Compound	Case	Functional	Remark	Result
type-B NiSi2(111)/Si(111) interface with Ge substituted for Si	1.95×10¹⁴ atoms/cm²	r²SCAN	an idealized interface; this method failed its lab check	segregation energy relative to bulk silicon -0.01 eV; segregation energy from bulk NiSi2 -0.48 eV; energy to move the dopant from the silicon interior to the NiSi2 interior 0.47 eV; change in the conduction-band Schottky barrier with dopant segregation (doped − undoped) -0.01 eV
HgI2/GaS heterobilayer	-	r2SCAN+rVV10 with HSE06 band edges	-	conduction band discontinuity ΔEc (positive if higher in the top layer) -0.401 eV